DFT results

Compound  System  Functional  Remark  Ru 3d5/2 chemical shift referenced to the substrate's own Ru 3d5/2 line [eV]
clean RuAl(110)  surface Ru atom (bonded to 6 Al and 4 Ru, and to Ti of the adsorbate; level with the adsorbate-free surface's top heavy atom) beside reacted TiBr4 (split into Br3Ti (on Al and Ru) and Br (on Ru)), surface coverage 1.00 nm⁻²  PBEsol ΔSCF on r²SCAN+rVV10 geometries  its lab check passed, but had no case like this; other products may be lower  0.46